## TaSi₂ (P6₂22), freestanding 1.61 nm thick membrane with (10-10) surface orientation, made, atomic layers: 23, termination: Si on both faces, as-cut spacing to next Si layer: 0.66 Å, temperature: 300 K, transport direction: [1-210]
PBEsol + non-self-consistent spin-orbit coupling on rescaled r2SCAN geometries results
remark: not checked against measurements
ballistic conductance divided by width (Gb/W): 4.55 G₀/nm
Sharvin conductance per unit area: 0.220 ×10¹⁵ S/m²
area-normalized ballistic conductance relative to bulk: 0.590
CRTA conductivity divided by the bulk value at identical τ: 0.327

## substitutional Zn on an Hf site near the amorphous HfO₂/amorphous In₃GaZn₂O₈ interface, a-HfO₂ side, 0.9 Å from interface 2, site with 8 O nearest neighbors
hybrid DFT (HSE06) results
remark: one site in one model
total spin moment in charge state -1: 1 Bohr magnetons
Zn–O bond length, the shortest bond of the Zn atom, in charge state -1: 1.968 angstrom
intrinsic atomic orbital (IAO) partial charge of Zn in charge state -1: 1.52 e
largest Hirshfeld atomic magnetic moment, on O, in charge state -1: 0.76 Bohr magnetons